DFT results

Compound	Symmetry	Functional	Heat of formation [eV per atom]
PrO(NO3)	Aem2, #39	r²SCAN+rVV10	-1.8
Sc10PdAg3	P63/mmc, #194	r2SCAN meta-GGA	-0.3
CaEuSb	I4/mmm	r²SCAN+rVV10	-1.1
YNiP2	P4/nmm, #129	r2SCAN meta-GGA	-1.1
MgGa2O4	R3m	r2SCAN meta-GGA	-2.4
ZrTi2AgN	P4/mmm	r2SCAN meta-GGA	-0.8
WMo4	I4/m	r2SCAN meta-GGA	0.0
K2Li2PuSe4	C2/m, #12	r²SCAN+rVV10	-1.5